Computed values

| compound | symmetry | functional | remark | result |
|---|---|---|---|---|
| Zn0.25Mg0.75S0.9375Se0.0625/Ge on Ge(110) | - | HSE06+SOC | this method failed a lab check: barrier for electrons | CBM of Ge relative to Zn0.25Mg0.75S0.9375Se0.0625 -0.332 eV |
| Zn0.375Cd0.625Se/Hg0.25Zn0.25Mg0.5Se heterojunction on InP(001) | - | HSE06+SOC | - | CBM of Hg0.25Zn0.25Mg0.5Se relative to Zn0.375Cd0.625Se 0.170 eV; VBM of Zn0.375Cd0.625Se relative to Hg0.25Zn0.25Mg0.5Se 0.187 eV; calculated bandgap of Zn0.375Cd0.625Se 1.62 eV; calculated bandgap of Hg0.25Zn0.25Mg0.5Se 1.98 eV |
| Al3CuEr2 | R-3m, No. 166 | r²SCAN | - | density ρ 7.09 g/cm3; formation energy with respect to competing phases 26 meV atom⁻¹; DOS at EF 0.55 per eV per atom |
| tetragonal zinc silicon arsenide (100) with a cubic strontium oxide (100) overlayer | - | r²SCAN+rVV10 with HSE06 band edges | - | VBM of SrO relative to ZnSiAs2 -1.66 eV; CBM of SrO relative to ZnSiAs2 1.43 eV |